Computed values

Calculations on Y2ReC2 (yttrium rhenium carbide) (Pnma) with r2SCAN, Reuss's bound at 300 K yield a r2SCAN Reuss-averaged bulk modulus at 300 K of 124.1 GPa.
Calculations on GaAlN2 (gallium aluminum nitride) (P3m1) with r²SCAN yield a cell volume per atom of 10.9 A^3/atom.